At the TASK level, orthorhombic HfK<sub>2</sub>HF<sub>5</sub> in No. 38 (remark: doubtful) shows an electron effective mass m* of 2.70 m_0.

At the MVS level, the Ge<sub>B</sub> defect in chalcopyrite CuBSe<sub>2</sub> (site fraction 1/8) (remark: doubtful) shows a computed largest E<sub>g</sub> near the Fermi energy of 0.908 eV.

According to GGA-PBEsol, Au4AgCu2 in Pbam has a density of electronic states g(E) within roughly 0.4 eV on either side of the Fermi level of 0.317 states/eV per atom.

At the r²SCAN level, monoclinic Zn<sub>4</sub>Ag(001) surface in No. 12 (t<sub>film</sub> = 5.5 Å) (remark: doubtful) shows a density of electronic states g(E) within roughly 0.2 eV on either side of the Fermi level of 0.327 states/eV per atom.

According to MS1, the neutral O<sub>i</sub> defect in monoclinic In<sub>3</sub>Ti<sub>4</sub>Hf<sub>2</sub> in No. 12 (27-atom supercell) has a density of electronic states g(E) within roughly 0.4 eV on either side of the Fermi level of 0.826 states/eV per atom.

At the GGA-PBEsol level, tetragonal NiWTi<sub>2</sub>(110) surface in No. 123 (t<sub>film</sub> = 6.6 Å) shows a density of electronic states g(E) within roughly 0.2 eV on either side of the Fermi level of 1.431 states/eV per atom.

According to rVV10, a two-dimensional crystal of monoclinic Sn<sub>2</sub>S<sub>3</sub> in No. 11 (2 monolayers) has a computed direct gap E<sub>g</sub>,dir of 0.813 eV.

At the HSE level, tetragonal Al<sub>5</sub>NiPd<sub>4</sub>(110) surface in No. 123 (t<sub>film</sub> = 8.5 Å) shows a vacuum work function of 4.87 eV.

According to r2SCAN0, the As<sub>O</sub> defect (next to 1 Te) in gamma-TeO<sub>2</sub> (site fraction 1/16) has a computed largest E<sub>g</sub> near the Fermi energy of 2.493 eV, a computed HOMO-LUMO energy gap ΔE<sub>HL</sub> of 2.493 eV, a total spin magnetic moment of the cell of 1 Bohr magnetons and a largest on-site spin moment of 0.424 Bohr magnetons. Measurements on undoped TeO2 (α, P41212) find an optical gap of 3.75 eV.

According to GGA-PBEsol, the Cl<sub>I</sub> defect (next to 2 Mg and 1 Sr) in a sheet of Mg<sub>2</sub>SrI<sub>6</sub> (site fraction 1/18) has an EA of 2.96 eV.

According to GGA-PBEsol, monoclinic Ga<sub>2</sub>In<sub>3</sub>P<sub>4</sub>Sb in No. 8 has a polycrystalline P-wave velocity of 4.802 km/s, a transverse elastic wave velocity in the polycrystal of 2.681 km/s and an elastic Debye temperature θ<sub>D</sub> of 304.9 K.

At the r²SCAN level, the neutral V<sub>Sn</sub> defect (9-fold site) in trigonal Sn<sub>5</sub>NiY<sub>3</sub> in No. 157 (27-atom supercell) shows a density of electronic states g(E) within roughly 0.4 eV on either side of the Fermi level of 0.557 states/eV per atom.

At the GGA-PBEsol level, the neutral In<sub>Nb</sub> defect in hexagonal NbTaIn<sub>2</sub>N<sub>4</sub> in No. 187 (32-atom supercell, referenced to the pure elements) shows a formation enthalpy of 4.75 eV.

According to GGA-PBEsol, the neutral V<sub>In</sub> defect (next to 3 As and 3 Sb) in monoclinic ordered InAs<sub>0.4</sub>Sb<sub>0.6</sub> in No. 12 (30-atom supercell, referenced to the pure elements) has a formation enthalpy of 0.47 eV.

According to GGA-PBEsol, tetragonal Mn<sub>3</sub>Nb<sub>2</sub>Ti(110) surface in No. 123 (t<sub>film</sub> = 6.4 Å) has a net magnetization of 0.50 μB per atom.

At the GGA-PBEsol level, the Sc<sub>Nb</sub> defect in D022 Al<sub>3</sub>Nb (doped with 20% scandium) shows a density of electronic states g(E) within roughly 0.4 eV on either side of the Fermi level of 0.294 states/eV per atom.

According to GGA-PBEsol, tetragonal Na<sub>2</sub>KRbSe<sub>2</sub> in No. 99 (remark: doubtful) has a reciprocal of the direction-averaged inverse hole effective mass of 1.190 m_0.

At the r2SCAN+SOC level, monoclinic Zr<sub>3</sub>Se<sub>4</sub> in No. 12 (remark: doubtful: it includes the strain energy of another functional's geometry) shows a ΔH<sub>f</sub> of -1.53 eV atom⁻¹.

According to revTPSS, Nb4Co4SiGe3 in P-43m has a ΔH<sub>f</sub> of -0.57 eV atom⁻¹.

According to r2SCAN-L, orthorhombic VAlO<sub>4</sub>(110) surface in No. 63 (t<sub>film</sub> = 13.6 Å) (remark: doubtful: it includes the strain energy of another functional's geometry) has a surface energy γ of 1.49 J m-2.

According to LDA, a sheet of La2PbI2 in R-3m (2 layers) has an ionization energy of 4.43 eV.

According to r²SCAN, the Fe<sub>Pd</sub> defect in a sheet of PdGeS<sub>3</sub> (site fraction 1/4) (remark: doubtful) has a total spin magnetic moment of the cell of 4 Bohr magnetons and a largest on-site spin moment of 3.390 Bohr magnetons.

According to r2SCAN+D3(BJ), a two-dimensional crystal of trigonal TiP<sub>2</sub>O<sub>6</sub>F<sub>2</sub> in No. 147 (1-layer slab) has an ionization energy of 8.83 eV.

At the r²SCAN level, tetragonal Ni<sub>8</sub>Pt in No. 139 shows a density of electronic states g(E) within roughly 0.2 eV on either side of the Fermi level of 1.240 states/eV per atom, a DOS spin polarization near E<sub>F</sub> of -77.07 %, a shear modulus (VRH average) of 101.9 GPa, a Young's modulus (Voigt–Reuss–Hill average) of 265.2 GPa, a single-crystal elastic constant C11 of 381.1 GPa and a single-crystal elastic constant C12 of 108.0 GPa.